First-principles data

ZnO(10-10) (wurtzite, clean surface), surface Zn atom (bonded to 3 O, and to I of the adsorbate; level with the adsorbate-free surface's top heavy atom) beside reacted SiH2I2 (split into H2ISi (on O and Zn) and I (on Zn)), coverage 0.75 per nm²
functional: PBEsol ΔSCF on r2SCAN+rVV10 geometries
remark: its lab check passed, but had no case like this; its calibration, in a metal, may not carry over; other products may be lower
binding energy Eb of the zinc 2p3/2 level with respect to the vacuum level of the surface without adsorbates (calibrated to one measured line): 1026.36 eV